DFT results

r2SCAN gives alpha-FeB₂O₄ a formation energy of -2.17 eV per atom. r²SCAN+rVV10 gives ZnSO₄(100) (I-4, no. 82) a surface energy of 0.56 J/m². r²SCAN+U gives the (110) surface of Zn16NbW7O32 (C2) a surface energy of 0.45 J/m². r2SCAN gives BaMo(AsO4)2 (C2/m) a volume of 15.1 Å³ per atom.